formula	symmetry	case	theory	remark	result
Zr_Ti at the 90° head-to-tail (101) DW in tetragonal PbTiO3	-	charge 0, defect at (0.5, 0.5, 0.5) of the non-polar parent's cell, one defect per 89 Å² of wall	r2SCAN+rVV10	-	d_min(Zr) at the lowest-energy domain-wall site 2.00 Å; Bader charge of Zr at its most stable site at the domain wall 2.64 e; shortest Zr bond length in the preferred domain 1.95 Å; AIM charge of Zr (Bader partitioning) in the domain of lowest energy 2.62 e
InGaZnO4	P2/m	Se on O's site, Ga and Zn ordered in rows, charge +4, on the O site with 1 Ga at 1.94 Å and 3 In at 2.21 to 2.23 Å, atom: Se with 2 O at 1.78 to 1.85 Å, 3 In at 2.52 to 3.09 Å, 1 Ga at 2.77 Å and 1 Zn at 2.83 Å, part of the defect	r2SCAN ΔSCF	such values missed their lab check, which had only other elements	Se 3d core-level binding energy shift relative to substitutional Se on the O site in charge state 0 4.64 eV; initial-state component of the Se 3d XPS chemical shift, referenced to selenium substituting for oxygen in the 0 charge state 4.56 eV; final-state contribution to the Se 3d core-level shift relative to Se on the O site in charge state 0 0.08 eV
F⁻-induced Si–Ge bond scission in the SiGe model cluster Si(GeH3)(OH)2-GeH3 in water	-	3 further explicit waters, etchant at 1 mol/L, associative path	LC-ωPBE-D3(BJ)/SMD//B3LYP-D4	this method missed its lab check	G_rel of the product complex (25 °C, reference: infinitely separated reactants) -58.1 kJ mol⁻¹
Ca-doped SrTiO3 perovskite (4 Ca replacing Sr per 8 f.u.)	-	one quasi-random cell, (001) film clamped to the lattice of SrMoO3, space group Pm	r2SCAN+rVV10	not checked against measurements; for one orientation of the dopants	Ca-site ECoN 7.9; maximum calcium offset with respect to its site in the ideal structure 0.57 Å; ⟨Ti–X⟩ bond length 1.926 Å; shortest nearest-neighbour bond length at Ti sites 1.806 Å; Ti-site ECoN 5.1; maximum titanium offset with respect to its site in the ideal structure 0.26 Å
additional barium atom in the amorphous Si3N4 matrix	-	charge 0, mean over cells' lowest sites	DD-PBE0 on r2SCAN geometries	not checked against measurements; a learned potential made the glass; the guest binds to a flaw of the glass in some cells	solution energy relative to a free barium atom -3.61 eV
Br in place of one Ni atom 2.1 Å below the Al/Ni-terminated NiAl(110) surface	-	-	BEEF-vdW on rescaled rev-vdW-DF2 geometries	the same calculation in rev-vdW-DF2 missed its lab check on pure metals; metastable, as a structure with a displaced host atom lies over 1 eV lower	formation energy of substitutional Br on the Ni site, with μ_Br from gas-phase HBr − ½ H2 and μ_Ni from ferromagnetic bulk Ni 4.32 eV; energy of the impurity at this site relative to the same kind of site 4.2 Å deep (negative means more stable here) -0.79 eV
m-hafnium oxide	-	Cu interstitial (Cu_{i}), net spin 1 μB at charge +2 and 0 μB at charge +1	HISS	such values missed their lab check	E_rel (q = +2, from the q = +1 geometry) 2.06 eV; E_rel (q = +1, from the q = +2 geometry) 1.57 eV
decomposition of adsorbed CH2NH to adsorbed CH2 and adsorbed NH on the Mo(321) surface	-	-	RPBE//rev-vdW-DF2	-	intrinsic activation energy of the surface step, from the adsorbed reactant 0.83 eV; transition-state energy relative to the gas-phase reactant -1.02 eV
aluminum at the (20-21)[1-210] symmetric tilt grain boundary in hcp ruthenium	-	substituting on the most compressed Ru site, one solute atom per 0.72 nm²	r²SCAN	this method missed its lab check	solute segregation energy, referenced to a substitutional site in bulk Ru (negative values favour segregation) -0.17 eV
Al- and Nb-codoped o-HfO2 (Pca2₁), Al at 6.25% and Nb at 6.25% of the cation sublattice	-	stress-free, one quasi-random Hf28Al2Nb2O64 cell	r2SCAN+rVV10	-	cell volume normalised by the number of cation sites 32.72 Å^3; mean displacement of the anions along the polar axis from the cubic fluorite positions 0.259 Å
gaseous GeCl3(NHtBu)⁻	-	doublet, anion of: (tert-butylamino)trichlorogermane	ωB97X-D3(BJ)	-	Ge partial atomic charge (Hirshfeld) 0.28 e; minimum Hirshfeld charge on a single Cl atom -0.38 e; most positive Hirshfeld charge on a single Cl atom -0.28 e; Hirshfeld charge on the tert-butylamido ligand -0.29 e; Hirshfeld N_α − N_β for the Ge atom 0.45; lowest Hirshfeld spin population on a single Cl atom 0.10
gas-phase OAc elimination from Mg(OAc)⁺ leaving bare Mg⁺	-	-	ωB97M-V//ωB97X-D3(BJ)	not checked against measurements	0 K dissociation energy 4.53 eV
Ruddlesden-Popper Sr4Ti3O10	-	(001) film at -0.5% biaxial strain, space group Cmce, the ideal Ruddlesden-Popper cell's axes a ≤ b	DFT-LDA	the same calculation in r2SCAN+rVV10 missed its lab check; r2SCAN+rVV10 missed a lab check of how strain shifts anatase's soft mode	soft phonon frequency for polarization along a 105 cm⁻¹; polar soft-mode frequency ω_SM along b 105 cm⁻¹; polar soft-mode frequency ω_SM along c 190 cm⁻¹; Δε_soft/ε_ion along a 0.13; Δε_soft/ε_ion along b 0.13; fraction of the c-axis ionic permittivity due to the soft mode 0.30
gas-phase reaction Sn(OMe)4 + HF → SnF(OMe)3 + MeOH	-	-	transition-state theory on r2SCAN-D4//PBE0-D3(BJ)	not checked against measurements; the saddle lies below the separated products; the reactants first form a complex; the barrier from the reactants' complex may be much higher	base-10 logarithm of the per-molecule reaction rate in s⁻¹ at 400 °C and p(co-reactant) = 100 Pa 6.5
4H-SiC	P63mc	interstitial H, 4H polytype, charge 0, spin 1/2, about C3v symmetry, nucleus: Si with 4 C at 1.88 to 1.89 Å, 2.48 Å from the atom with the most spin, mean of 3 alike	DD-PBE0 on HSE06 geometries	this charge is never the stable one; the isotropic part lacks core polarization	²⁹Si isotropic hyperfine coupling constant -15.6 MHz; ²⁹Si anisotropic hyperfine parameter b (with A∥ = a + 2b) -1.31 MHz
aqueous reaction with reactants H3PO4 and SiH2(SiH3)2 and products P(O)(OH)2(OSiH2SiH3) and SiH4	-	undissociated molecules at 1 mol/L in pure water, no explicit solvent	ωB97M-V/SMD//B3LYP-D4	checked against only a few measurements	reaction Gibbs energy Δ_rG at 25 °C -70.4 kJ mol⁻¹; electronic energy difference ΔE_el (products minus reactants) -73.3 kJ mol⁻¹